the gas-phase ligand exchange TaH(CH3)3Cl + SiH4 → TaH2(CH3)3 + SiH3Cl by CCSD(T)//ωB97X-D3(BJ) (remark: not checked against measurements; the saddle lies below the separated products; its basis overbinds saddles with such heavy atoms, so the barrier is probably too low) → enthalpic barrier at 298 K from infinitely separated reactants along the singlet reaction path 87.2 kJ/mol
gas-phase reaction WCl5 + cyclo[OSiH2OSiH2OSiH2OSiH2] → W(OSiH2OSiH2OSiH2OSiH2Cl)Cl4, second reactant: a molecular model of a siloxane ring of four Si; surface modeled: silica by r2SCAN-D4//ωB97X-D3(BJ) (ωB97X-V for some structures) (remark: not checked against measurements; strong spin-orbit coupling is left out) → activation enthalpy ΔH‡ at 298 K for the doublet pathway from isolated reactants 30.1 kJ/mol